Computed values

According to WC, the Na$_3$BrI$_2$(110) surface [I4/mmm] (9.4 Å thick) (remark: doubtful: it includes the strain energy of another functional's geometry) has a surface energy σ of 0.13 J m⁻².